DFT results

HSE12 run on niobium selenide Nb₅Se₄ (I4/m, tetragonal) finished: electronic density of states near the Fermi level (within about 0.4 eV) = 0.351 states/eV per atom
HSE06 run on rubidium selenide RbSe (P31m, trigonal), point defect Te_Se (site 2 of 2), site fraction 1/18 finished: calculated largest E_g near the Fermi energy = 1.891 eV, calculated gap between the highest occupied and lowest unoccupied levels = 1.891 eV
sX-LDA run on (110) In₂GeS surface (I-42d, tetragonal), t_film = 8.5 Å finished: calculated E_g^dir = 1.054 eV
SevenNet-0 (machine-learned potential) run on niobium tungsten chromium nitride NbW₄CrN₆ (P-6m2, hexagonal), point defect V_W[0] (site 2 of 2), 48-atom cell, μ_i = μ_i(pure element) (remark: not the ground state) finished: defect formation enthalpy ΔH_f = 0.3 eV
HISS run on tungsten tin sulfide WSnS₄ (Pmmn, orthorhombic), 2D sheet, 4-layer finished: work function Φ = 6.4 eV
r2SCAN run on LaRu₂GeSi (I4mm, tetragonal) finished: formation enthalpy = -0.8 eV per atom
r2SCAN run on (100) intermetallic Sc₂RuZn₄ surface (P4/nmm, tetragonal), t_film = 6.7 Å finished: work function Φ = 4.1 eV
BEEF-vdW run on (110) ordered CuS₀.₅Te₀.₅ surface (I-42d, tetragonal), t_film = 7.7 Å finished: electronic density of states near the Fermi level (within about 0.2 eV) = 0.530 states/eV per atom